Computed values

Sn2Ge3Se6 (space group C2) by r2SCAN+rVV10 (remark: doubtful: it includes the strain energy of another functional's geometry) => mixing energy relative to Sn5Se6 and Ge5Se6 in the C2/m structure 0.580 meV atom⁻¹